| crystal | symmetry | system | functional | result |
|---|---|---|---|---|
| BaPb4Te5 | Immm | - | PET-OMat-S (machine-learned potential) | atomic volume 37.3 A^3/atom |
| Mg3Zn5S5Se3 | P3m1 | tellurium substituting for selenium (site 3 of 3), sublattice concentration 1/12 | DFT-r2SCAN | cell length a 3.969 Å; c 25.90 Å; doped-site bond distance d_avg, averaged over the 4 nearest neighbours 2.567 Å; lattice volume change on a per-atom basis 0.804 % |